Simulation summary

Ti-substituted ZnO (P63mc, Zn-site dopant fraction 1.39%, dopant density 5.9×10²⁰ cm⁻³) (periodic array of neutral dopants, at the undoped r2SCAN lattice, no spin-orbit coupling) was studied in LAK on r2SCAN geometries (remark: not checked against measurements), where its mean energy of the lowest Ti d resonance in the conduction band relative to the VBM equals 2.91 eV, its lowest Ti d level in the CB, bottom relative to E$_{VBM}$ equals 2.87 eV, its E$_{top}$ − E$_{VBM}$ of the lowest Ti d resonance in the conduction band equals 2.94 eV, its occupation of the first Ti d level within the conduction band equals 0.0 % and its share on Ti of the lowest Ti d level in the conduction band equals 70 %.